Simulation summary

InGa3Sb4 (Pm), neutral Sb vacancy (site 2 of 4), 32-atom cell by r2SCAN meta-GGA => average outward breathing displacement of the defect's nearest neighbours -0.708 Å, largest displacement of a host atom 2.871 Å
Mn4Fe4PdPtNi2 (Cm, No. 8) by DFT (PBEsol) (remark: doubtful) => average nearest-neighbor distance around Pt (CN = 12) 2.559 Å, average nearest-neighbor distance around Pd (CN = 12) 2.560 Å
RhCu3 (I4/mmm, No. 139), (100) facet, slab thickness = 5.5 Å by HSE06 hybrid DFT => electronic DOS in a window of about ±0.2 eV centered on the Fermi energy 0.256 states/eV per atom
Ga6AlP6As (R3m, No. 160), In atom occupying a Ga lattice site (In_Ga) (site 3 of 6), 1/18 substitution by HSE06 hybrid DFT => theoretical largest eigenvalue gap in the neighborhood of the Fermi level 1.984 eV, theoretical energy gap between occupied and unoccupied states 1.984 eV
CrPdAgAu (Pmmm, No. 47) by SevenNet-l3i5 (machine-learned potential) => mean atomic volume 17 Å^3/atom
ilmenite-type MgTiO3, Ta atom occupying a Mg lattice site (Ta_Mg), 1/14 substitution by r2SCAN meta-GGA (remark: doubtful) => substitution energy 2.7 eV
ordered Ga0.25Al0.75Sb (I-42m, No. 121), Te atom occupying a Sb lattice site (Te_Sb), 1/20 substitution by PET-OMAD-S (machine-learned potential) => substitution energy -0.4 eV
Be17Hf2 (R-3m, No. 166), neutral Be-site vacancy (V_Be) (12-fold site), Be-rich environment, 38 atoms per supercell by PET-MAD-S 1.6 (machine-learned potential) => ΔE_f 1.7 eV
alpha-quartz GeO2 (P3121), Bi substituting for Ge, 1 in 9 by DFT-LDA => net μ_spin per cell 1 Bohr magnetons, highest spin magnetic moment among all atomic sites 0.241 Bohr magnetons
Mg5Au3 (I4/mcm), Zn substituting for Au (next to 10 Mg), 5.56% Zn by PBEsol+D3(BJ) => electronic DOS in a window of about ±0.4 eV centered on the Fermi energy 0.260 states/eV per atom
Ti4MoC5 (R-3m), B substituting for C (site 1 of 3), 1 in 20 by r2SCAN meta-GGA => substitution energy 1.3 eV
Mn2Ge (P63/mmc) by r2SCAN meta-GGA => electronic DOS in a window of about ±0.4 eV centered on the Fermi energy 0.548 states/eV per atom, degree of spin polarisation around E_F -23.12 %, highest spin magnetic moment among all atomic sites 3.465 Bohr magnetons
Nb5CrW4 (Cm) by DFT (PBEsol) => electronic DOS in a window of about ±0.4 eV centered on the Fermi energy 0.699 states/eV per atom, E_mix (ref. Cr3W2 and Nb3W2, both C2/m) 11.69 meV/atom
IrF4 (Fdd2, No. 43), (100) facet, slab thickness = 11.7 Å by HSE06 hybrid DFT => VBM depth below vacuum 7.6 eV
rock-salt GaN (Fm-3m) by rVV10 => theoretical largest eigenvalue gap in the neighborhood of the Fermi level 0.459 eV, theoretical energy gap between occupied and unoccupied states 0.459 eV; vs experimental value: GaN (phase not stated): band gap 3.5 eV (300 K, direct, approximate)
Ti8In2C3N3 (P-3m1, No. 164) by mTASK => electronic DOS in a window of about ±0.4 eV centered on the Fermi energy 0.295 states/eV per atom